{"compound": "Cs2RbAsTe3 (100) surface", "space_group": "C2/c", "method": "r²SCAN+rVV10", "surface energy per unit area [J m-2]": 0.27}
{"compound": "Y3Ta3OsIr4PtSb6 (010) surface", "space_group": "Pmm2", "method": "r2SCAN meta-GGA", "remark": "may be polar", "surface energy per unit area [J m-2]": 1.62}